Simulation summary

According to DFT (r2SCAN), ScInGaAlSe6 in R3 has a computed band gap Eg of 1.39 eV.